Simulation summary

## Cs2CdAsH(100) surface (space group No. 11), 21.7 Å thick
hybrid DFT (HSE06) results
theoretical band gap: 1.59 eV

## Ga7NiSb8 (space group Fmm2), close pair
DFT (PBEsol) results
remark: doubtful
interaction energy of the pair (negative for attraction): -0.196 eV

## TiV5(100) surface (space group No. 65), 8.6 Å thick
r2SCAN+D3(BJ)-ATM results
theoretical band gap: 0.00 eV

## V4Fe5Al(101) surface (space group No. 123), 11.1 Å thick
DFT (r2SCAN) results
remark: doubtful
work function: 3.93 eV

## Sr3Al2O6(101) surface (space group No. 139), 7.4 Å thick
DFT (PBEsol) results
electron affinity: 2.20 eV

## Ba2SnGeO6 (space group No. 4)
DFT (r2SCAN) results
hole mass (harmonic mean over directions): 3.638 m_e
energy of mixing from BaGeO3 and BaSnO3 in the P212121 structure: 17.91 meV/atom

## Zr8C3N4 (space group No. 12), neutral C on the N site (C(N)) (site 3 of 3), 30-atom supercell
DFT (r2SCAN) results
mean outward shift of the defect site's first shell of neighbours: -0.009 Å
largest shift of a host atom: 0.018 Å

## InGa4NAs4(010) surface (space group No. 8), 3.9 Å thick
PET-OMAD-S (machine-learned potential) results
surface energy: 0.43 J/m²